Simulation summary

ωB97M-V//ωB97X-D3(BJ) run on SiCl(OH)⁺ → SiCl⁺ + OH (gas phase) (remark: not checked against measurements) finished: fragmentation energy at 0 K = 3.05 eV
r2SCAN+rVV10 run on pristine amorphous InGaZnO₄ surface, etch step HCl(g) → Cl (on 2 Zn) + H (on 1 O) (HCl splitting its H-Cl bond, starting over Ga and O), 1.16 nm² supercell (remark: one patch of a glass that a learned potential made) finished: zero-point vibrational energy correction to the adsorption energy before reaction = 0.03 eV, ZPE(product) − ZPE(separated reactants) = 0.15 eV
r2SCAN with semicore states run on amorphous indium gallium zinc oxide with an atomic ratio of In:Ga:Zn = 3:1:1, In atom (bonded to 5 O at 2.05 to 2.20 Å), non-defective cell, melt-quench realization 2 (remark: such values missed their lab check, which had only other elements; a learned potential made the glass) finished: quadrupole coupling constant C_Q of ¹¹⁵In = -172 MHz
r2SCAN+rVV10 run on substrate-free Hf₀.₅Zr₀.₅O₂ film 5 cation layers thick, cut parallel to the (111) plane of the monoclinic P21/c crystal, Hf/Zr alternating plane by plane, after adsorption of 3 HCl per side per 49 Å² cell (remark: not checked against measurements; sensitive to the arrangement of H) finished: cation interlayer relaxation Δd_1,2 vs. bulk (counted from the higher-E_vac surface) = 0.5 %, cation interlayer relaxation Δd_2,3 vs. bulk (counted from the higher-E_vac surface) = 0.3 %, cation interlayer relaxation Δd_3,4 vs. bulk (counted from the higher-E_vac surface) = -0.1 %, cation interlayer relaxation Δd_4,5 vs. bulk (counted from the higher-E_vac surface) = -0.1 %
ωB97M-V/SMD//B3LYP-D4 run on cleavage of the Ge-H bond in GeH(GeH₃)₂-H (Ge cluster model) by aqueous OH⁻, plus 3 explicit H2O, etchant conc. 1 M, proceeding directly with no adduct on a path other than the lowest found (remark: this method missed its lab check; ωB97M-V's barriers for Ge and SiGe are far above those from measured etch rates) finished: largest free energy barrier at 25 °C measured from the reactants or any preceding minimum = 133.7 kJ/mol
transition-state theory on CCSD(T)//PBE0-D3(BJ) run on gas-phase reaction SiMe3(OMe) + HF → SiMe2F(OMe) + CH4 (remark: not checked against measurements; the barrier from the reactants' complex may be much higher) finished: lg(k′/s⁻¹) at 200 °C and 100 Pa coreactant partial pressure, pseudo-first-order = -13.3, lg(k′/s⁻¹) at 300 °C and 100 Pa coreactant partial pressure, pseudo-first-order = -10.5, lg(k′/s⁻¹) at 400 °C and 100 Pa coreactant partial pressure, pseudo-first-order = -8.6
r2SCAN on r2SCAN+rVV10 geometries run on clean β-Ga₂O₃(010) surface, surface Ga atom (bonded to 3 O, and to C of the adsorbate; 0.1 Å below the adsorbate-free surface's top heavy atom) beside reacted hexafluoroacetylacetone (enol) (split into C5HF6O2 (on Ga and O) and H (on O)), areal coverage of 0.73 per square nanometer (remark: the surface is metastable, as it has a lower form; other products may be lower) finished: Q_Bader of Ga (ground state) = 1.74 e, Bader charge of Ga with the core hole (hole charge included) = 2.06 e
HSE06 ΔSCF run on SiO2 on Si3N4 (model 2), Si atom (bonded to 3 N at 1.71 to 1.75 Å and 1 Si at 2.33 Å; 0.0 Å from the defect's centre; 5.4 Å into the amorphous Si3N4 from the interface) at a Si dangling bond (backed by three N) (charge -1; 5.4 Å into the amorphous Si3N4 from the interface) in a stack (remark: atoms' shifts narrowly missed their lab check; one small model of the interface; the defect has rebonded away from its first site; the frozen core made Si's shifts 12% too large in test molecules; not converged with the cell's size) finished: ΔE_B(Si 2p) relative to the same atom in the defect-free system = -0.42 eV
HSE06 on r2SCAN+rVV10 geometries run on rs-AlN with 18.8% Hf and 6.25% charge-compensating vacancies on the cation sites, cell and ions relaxed to zero stress, single Al₃₆Hf₉N₄₈ SQS cell (remark: not checked against measurements) finished: valence band top measured from that of the wurtzite phase, using anion alignment = 0.02 eV, shift of the conduction band minimum from its wurtzite-phase value, referenced to the anions = -0.71 eV
optB88-vdW//rev-vdW-DF2 run on reaction RuF₂* → RuF* + F* on Ru/Si-terminated CsCl-type RuSi(110) (remark: the same calculation in rev-vdW-DF2 missed its lab check) finished: activation energy from the adsorbed reactant = 0.36 eV
GGA-PBEsol run on Cu in Fm3̄m, substitutional P (remark: this method missed its lab check) finished: triply degenerate eigenvalue of the elastic dipole tensor (> 0 for dilatation of the crystal) = 1.0 eV
r2SCAN ΔSCF on r2SCAN+rVV10 geometries run on dehydrated a-SiO₂ surface carrying free OH groups (1.4 per nm²) alongside strained, exposed Si atoms, N atom (bonded to 2 C and Si, and to Si of the surface) of intact adsorbed trimethyl(pyrrolidino)silane, areal coverage of 0.69 per square nanometer (remark: its lab check passed, but had no case like this; one small patch, and a learned potential made the glass; the surface is metastable, as it has a lower form) finished: N 1s binding energy (referenced to the vacuum level of the adsorbate-free surface, calibrated to one measured line) = 405.90 eV
ωB97M-V//ωB97X-D3(BJ) run on gas-phase dissociation WCp(CO)2(NO) → WCp(CO)2 + NO (remark: not checked against measurements; far from the other functionals; a ground state's spin is unsure) finished: energy required to break the bond at T = 0 K = 3.75 eV
optB88-vdW//rev-vdW-DF2 run on CH₃NH* ⟶ CH₂NH* + H* at the Si-terminated (011) facet of RhSi (MnP structure type, lattice constants b < a < c) (remark: the same calculation in rev-vdW-DF2 missed its lab check) finished: activation energy from the adsorbed reactant = 0.91 eV
rev-vdW-DF2 run on C2 adsorbed on the Si-terminated HfSi(210) surface (b < c < a) (remark: this method missed its lab check) finished: formation energy relative to CH₄(g) and H₂(g) = 3.30 eV
r2SCAN-D4/SMD//B3LYP-D4 run on aqueous cleavage of the Ti-N bond of Ti(OH)3-NHTi(OH)3 (a cluster model of the oxidised surface of a nitride of Ti) by two HF, microsolvated by 3 additional H2O, c(preassociated etchant) = 1 mol/L, entering ligand first adds to the metal center (remark: this method missed its lab check; no saddle was found, so a constrained structure stands in for it; includes the metal's uptake of water; the metal may hold too few waters; forms with a further bridge, which can be much lower, were left out) finished: ΔG(TS3, Ti–N cleavage) vs. separated reactants at 25 °C = -62.9 kJ/mol
RPBE at r2SCAN's lattice run on monoclinic HfO₂, C-Lu pair (C_O–Lu_Hf), net charge +3, oxygen site of coordination number 3, defect symmetry C1 (remark: the structure may be metastable in r2SCAN) finished: average C–O bond length over 2 bonds to the defect C = 1.330 Å
rev-vdW-DF2 run on F substituting for one Al atom at a depth of 4.9 Å in Al/Sc-terminated Al₃Sc(111), F moves off-site on relaxation finished: height of F relative to the top atomic plane of the clean surface = -3.88 Å, displacement Δr of F from its nominal lattice site = 1.26 Å, shortest d(F–Al) = 1.90 Å, shortest d(F–Sc) = 2.24 Å, Bader net atomic charge Q(F) = -0.97 e, Δr_max (host atoms) = 0.21 Å
r2SCAN+rVV10//rev-vdW-DF2 run on breakdown of CH₂C already adsorbed on N/Ti-terminated TiN(100) into CH₂* and adsorbed C (remark: not checked against measurements) finished: reaction energy with each species adsorbed separately = 1.82 eV
RPBE ΔSCF on r2SCAN+rVV10 geometries run on Ru(0001)-p(2×2)-O (θ = 1/4, hcp sites), C atom (bonded to 3 H and C) of intact adsorbed Pt(MeCp)Me3, areal coverage of 0.99 per square nanometer (remark: its lab check passed, but had no case like this; partly dissociated, with a bond stretched by over 18%) finished: C 1s binding energy (referenced to the Fermi level, calibrated to one measured line) = 284.97 eV
RPBE on r2SCAN geometries run on Pt in Fm3̄m, Ag on Pt's site at the intrinsic stacking fault on (111) (remark: not checked against measurements) finished: E_seg at the site nearest the fault plane, negative for binding = -0.069 eV
rev-vdW-DF2 run on adsorbed CHC(C)O on Ir(211) finished: shortest adsorbate-to-substrate C–Ir bond distance = 1.97 Å, longest carbon-carbon bond length in the adsorbate = 1.50 Å, C-H bond length of the adsorbed species = 1.10 Å, C-O bond length of the adsorbed species = 1.22 Å
r2SCAN+rVV10 run on wurtzite CoO(0001) with 5.7 bridging OH per nm² (a model of native cobalt oxide), reaction O-H* + Mo(NMe2)4 → O-Mo(NMe2)3* + HNMe2 (Mo(NMe2)4 = tetrakis(dimethylamido)molybdenum), surface cell area 1.40 nm² finished: H–N separation at the saddle point for the bond that forms = 1.59 Å, Mo–O separation at the saddle point for the bond that forms = 2.18 Å, d_TS(O–H) of the bond cleaved in the reaction = 1.05 Å, d_TS(Mo–N) of the bond cleaved in the reaction = 2.18 Å, TS imaginary frequency (lower bound) = 88 cm⁻¹, ΔZPE‡ relative to the separated reactants = 0.00 eV
r2SCAN on r2SCAN+rVV10 geometries run on TiSi₂(001) (Strukturbericht C54, clean surface), surface Si atom (bonded to 2 Si and 4 Ti, and to O and Mo of the adsorbate; 0.2 Å below the adsorbate-free surface's top heavy atom) beside reacted MoO2Cl2 (split into ClMoO2 (on Si and Ti) and Cl (on Ti)), areal coverage of 0.64 per square nanometer (remark: the thin slab distorts; the surface is metastable, as it has a lower form; other products may be lower) finished: Q_Bader of Si (ground state) = 0.34 e, Bader charge of Si with the core hole (hole charge included) = -0.46 e
HISS run on single oxygen vacancy co-decorated with H and F near the amorphous HfO₂/amorphous InGa₃Zn₂O₈ heterointerface, a-InGa₃Zn₂O₈ side of interface 1, d = 0.7 Å (remark: one site in one model; the passivant doesn't stay bonded at the defect; not checked against measurements) finished: binding energy (positive if bound) relative to a free H atom and a free F atom (charge 0 before and after) = 7.07 eV, binding energy (positive if bound) relative to a free H atom and a free F atom (Fermi level at the CBM of amorphous InGa3Zn2O8) = 7.07 eV
r2SCAN-D4//ωB97X-D3(BJ) run on the gas-phase dissociative electron attachment e⁻ + SbFBr2 → SbFBr + Br⁻ (remark: not checked against measurements) finished: thermochemical threshold E_th(0 K) = -0.37 eV
ωB97M-V//ωB97X-D3(BJ) run on gas-phase ligand exchange between ReF₆ and Si₂H₆ to form ReHF₅ and SiH₃SiH₂F (remark: not checked against measurements; strong spin-orbit coupling is left out) finished: ΔH‡(298 K) relative to separated reactants on the doublet surface = 72.8 kJ/mol
ωB97M-V//ωB97X-D3(BJ) run on appearance of Br⁺ from gaseous Si(O)HBr under electron impact (co-products: Si(O)H + 2 e⁻) (remark: not checked against measurements) finished: thermochemical threshold E_th(0 K) = 15.40 eV
CCSD(T)//ωB97X-D3(BJ) run on SH⁺ + V(SH)₂ + 2e⁻ fragmentation channel of gas-phase V(SH)₃ under electron impact (remark: not checked against measurements; some of this molecule's thresholds have a large triples correction) finished: thermochemical threshold E_th(0 K) = 13.32 eV
r2SCAN meta-GGA run on NiAl in Pm3̄m, Mo on Ni's site at the antiphase boundary on (110), displacement vector 1/2[11̄1], after lateral displacement from the ideal structure finished: molybdenum Bader net charge at the nearest site to the fault plane = -2.15 e, distance between molybdenum and its closest atom, for Mo on the site nearest the fault plane = 2.53 Å, Bader charge on Mo in the bulk-like region far from the fault = -2.79 e, shortest bond length of Mo in the bulk-like region away from the fault = 2.539 Å, relaxation volume Ω_rel in the bulk-like region distant from the fault = 8.1 Å3
ωB97M-V//r2SCAN+rVV10 run on hydroxylated m-ZrO₂(1̄11) surface (4.5 bridging OH/nm²), reaction O-H* + MoO2Cl2 → O-MoO2Cl* + HCl at a full inhibitor layer of butanal (bound by butanal + H* → C4H9O*; 3.0 per nm²), surface cell area 1.33 nm² (remark: not checked against measurements; a lower path may exist; from a constrained structure, not a true saddle; the top may be a constrained point on the way into the layer) finished: energy of the transition state with respect to the separated reactants = -0.35 eV, ΔE_TS, inhibited minus uninhibited surface, each at its best site = 1.80 eV
GGA-PBEsol run on wurtzite-type GaN with boron substituted on 8.33% of the cation sites, (0001) film, 0% biaxial strain, one Ga₄₄B₄N₄₈ SQS (remark: not checked against measurements) finished: static dielectric tensor component ε_11 = ε_22 at constant strain (3 ∥ c) = 10.24, κ_33 (static, fixed strain) = 11.44